{"compound": "ordered FeGe0.5Si0.5", "space_group": "P2_1", "method": "MACE-MPA-0 (machine-learned potential)", "bulk modulus [GPa]": 155}
{"compound": "Ca3MgCl8", "space_group": "C2/m", "method": "PBE+D3(BJ)", "bulk modulus [GPa]": 18}